{"compound": "Ga2GeO5", "space_group": "C2/m, #12", "method": "HSE06 hybrid DFT", "calculated band gap [eV]": 3.82}
{"compound": "Br4ClLaO4", "space_group": "P-1, #2", "method": "r2SCAN+rVV10", "decomposition energy (negative if stable) [meV atom⁻¹]": 266}
{"compound": "BGa3O6", "space_group": "P6_3/m, #176", "method": "r2SCAN meta-GGA", "ρ [g/cm^3]": 5.20, "cohesion energy [eV atom⁻¹]": 5.36}
{"compound": "CaGeP2Se6", "space_group": "P21", "method": "r2SCAN meta-GGA", "minimum principal converse piezoelectric coefficient d with the field along the polar axis [pC/N]": -3.0, "maximum thickness-shear electromechanical coupling coefficient k² [%]": 1.4, "largest thin-film transverse piezoelectric coefficient e31,f [C/m2]": 0.15, "highest thin-film figure of merit for energy harvesting (e31,f²/ε) [GPa]": 0.2}
{"compound": "Ge2Pd2Sr", "space_group": "I4/mmm, #139", "method": "linear response in PBEsol", "dimensionless e-ph coupling constant": 0.71}
{"compound": "AlLaSi", "space_group": "I4_1md, #109", "method": "r2SCAN meta-GGA", "formation energy per atom [eV atom⁻¹]": -0.74}
{"compound": "Ba2O6TeZn", "space_group": "Fm-3m, #225", "method": "HSE06 hybrid DFT", "magnetization M [μB/atom]": 0.00}
{"compound": "GaLiO4Tl4", "space_group": "I-4, #82", "method": "r2SCAN meta-GGA", "formation energy per atom [eV atom⁻¹]": -1.17}
{"compound": "ordered TlW0.5Mo0.5O4", "space_group": "P3, #143", "method": "r2SCAN+rVV10", "ρ [g/cm^3]": 6.61, "decomposition energy (negative if stable) [meV atom⁻¹]": 70, "cohesion energy [eV atom⁻¹]": 5.24}
{"compound": "SSbSe", "space_group": "P3m1, #156", "method": "DFT (PBEsol)", "formation energy per atom [eV atom⁻¹]": -0.14}
{"compound": "CsCu2Br3", "space_group": "Cmcm", "method": "r2SCAN meta-GGA", "formation energy per atom [eV atom⁻¹]": -0.94}
{"compound": "BaO4SnSr", "space_group": "I4mm, #107", "method": "a calculation of effective masses (r2SCAN on HSE06's structure, without spin-orbit coupling)", "energy separation between the VBM and the opposite-spin valence band edge [eV]": 0.00}
{"compound": "O3Rb2Sn2", "space_group": "R-3m, #166", "method": "HSE06 hybrid DFT", "ε_inf": 4.18, "lowest zone-centre optical mode frequency [cm^-1]": 51, "max. Gamma-point phonon frequency (incl. LO/TO splitting) [cm^-1]": 735}
{"compound": "potassium hexahydroxyplumbate", "space_group": "R-3, #148", "method": "r2SCAN+rVV10, at 0 K, by one route", "spontaneous polarisation [μC/cm2]": 0.0}
{"compound": "Au3CaPt2", "space_group": "P6/mmm, #191", "method": "r2SCAN meta-GGA", "ω_max(Γ) without LO-TO splitting [cm^-1]": 213, "lowest optic-mode frequency ω_opt,min [cm^-1]": 27, "frequency of Ca vibrating in phase with its periodic images [cm^-1]": 113}
{"compound": "AgCs2I5Pd", "space_group": "P4/mmm, #123", "method": "HSE06 hybrid DFT", "calculated Eg (direct) [eV]": 1.36}